Simulation summary

According to r2SCAN, interstitial B in Sr2RhO3 (Immm) (remark: sensitive to the k-mesh, may include the filling of a band) has a binding energy Eb of one inserted B atom of 0.04 eV.
According to r2SCAN, B in an interstitial position in Si3Y4 (I-43d) has a binding energy Eb of one inserted B atom of -1.05 eV, a change in cell volume induced by one extra boron atom of 6.2 Å^3 and a ΔM_tot of the cell on adding one B atom of 0.51 μB.
At the r2SCAN level, interstitial B in BaMg8Al4 (I4/mmm) shows a binding energy Eb of one inserted B atom of -1.41 eV, a change in cell volume induced by one extra boron atom of 6.9 Å^3 and a ΔM_tot of the cell on adding one B atom of 0.00 μB.
At the r2SCAN level, B in an interstitial position in AgCu (P4/nmm) shows a binding energy Eb of one inserted B atom of -1.31 eV, a change in cell volume induced by one extra boron atom of 11.8 Å^3 and a ΔM_tot of the cell on adding one B atom of 0.00 μB.
At the r2SCAN level, B in an interstitial position in HfN3Zr5 (Cmmm) shows a binding energy Eb of one inserted B atom of 0.33 eV, a change in cell volume induced by one extra boron atom of 3.3 Å^3 and a ΔM_tot of the cell on adding one B atom of 0.00 μB.
At the r2SCAN level, B in an interstitial position in MoNZr (P4/nmm) shows a binding energy Eb of one inserted B atom of -1.35 eV, a change in cell volume induced by one extra boron atom of 8.3 Å^3 and a ΔM_tot of the cell on adding one B atom of 0.00 μB.
According to r2SCAN, B in an interstitial position in Mo5W11 (Pm) has a binding energy Eb of one inserted B atom of -1.96 eV, a change in cell volume induced by one extra boron atom of 9.2 Å^3 and a ΔM_tot of the cell on adding one B atom of 0.00 μB.
At the r2SCAN level, B in an interstitial position in MoN2Zn (P63mc) shows a binding energy Eb of one inserted B atom of -3.23 eV, a change in cell volume induced by one extra boron atom of 6.2 Å^3 and a ΔM_tot of the cell on adding one B atom of 0.00 μB.
At the r2SCAN level, B in an interstitial position in Ge3Pt2 (Pnma) shows a binding energy Eb of one inserted B atom of -1.36 eV, a change in cell volume induced by one extra boron atom of 3.0 Å^3 and a ΔM_tot of the cell on adding one B atom of 0.00 μB.
According to r2SCAN, a native B interstitial in B2Ru5Ta3 (P4/mbm) has a binding energy Eb of one inserted B atom of -1.90 eV, a change in cell volume induced by one extra boron atom of 9.4 Å^3 and a ΔM_tot of the cell on adding one B atom of 0.00 μB.
At the r2SCAN level, B in an interstitial position in NSc2Zn (Cmcm) shows a binding energy Eb of one inserted B atom of -0.36 eV, a change in cell volume induced by one extra boron atom of 7.4 Å^3 and a ΔM_tot of the cell on adding one B atom of 0.00 μB.
At the r2SCAN level, B in an interstitial position in HfNTa (P4/nmm) shows a binding energy Eb of one inserted B atom of -0.74 eV, a change in cell volume induced by one extra boron atom of 7.5 Å^3 and a ΔM_tot of the cell on adding one B atom of 0.00 μB.
According to r2SCAN, B in an interstitial position in C54 Si2Ti has a binding energy Eb of one inserted B atom of -0.61 eV, a change in cell volume induced by one extra boron atom of 4.5 Å^3 and a ΔM_tot of the cell on adding one B atom of 0.00 μB.
According to r2SCAN, B in an interstitial position in Ruddlesden–Popper Ba3O7Zr2 (remark: with one O atom pushed out of its site) has a binding energy Eb of one inserted B atom of -3.25 eV and a change in cell volume induced by one extra boron atom of 17.3 Å^3.
According to r2SCAN, B in an interstitial position in NiPtSi2 (P21/m) has a binding energy Eb of one inserted B atom of -1.72 eV, a change in cell volume induced by one extra boron atom of 8.5 Å^3 and a ΔM_tot of the cell on adding one B atom of 0.00 μB.
At the r2SCAN level, interstitial B in Ti4Ga2AlGe5 (I-4m2) shows a binding energy Eb of one inserted B atom of -1.20 eV, a change in cell volume induced by one extra boron atom of 10.4 Å^3 and a ΔM_tot of the cell on adding one B atom of 0.00 μB.